{"compound": "Sn(CO3)2", "space_group": "Pa-3", "method": "r2SCAN+rVV10", "density [g/cm³]": 3.76, "signed distance to the hull of all other phases (positive above) [meV atom⁻¹]": 34, "cohesive energy [eV/atom]": 5.54}